Calculated properties

monoclinic zirconium dioxide, (Mg_Zr–H_i) defect complex, charge 0, spin 1/2, about C1 symmetry, nucleus: Zr with 7 O at 2.08 to 2.19 Å, 2.08 Å from the atom with the most spin by r²SCAN on HSE06 geometries (remark: this charge is never the stable one; the isotropic part is numerically unsure by about 3 MHz; the isotropic part lacks core polarization; in a test radical the isotropic part was over 25% off the all-electron value) -> ⁹¹Zr isotropic hyperfine coupling constant 12.6 MHz
HfZrO4 in Pc, La on Zr's site next to Ti on Hf's site, polar orthorhombic phase, Hf and Zr in alternate (001) planes, charge -2, spin 1/2, about C1 symmetry, nucleus: Zr with 7 O at 2.05 to 2.26 Å, 3.47 Å from the atom with the most spin by r²SCAN on HSE06 geometries (remark: hardly checked against measurements for such a metal; the isotropic part is numerically unsure by about 3 MHz; the isotropic part lacks core polarization; in a test radical the isotropic part was over 25% off the all-electron value) -> ⁹¹Zr isotropic hyperfine coupling constant -2.05 MHz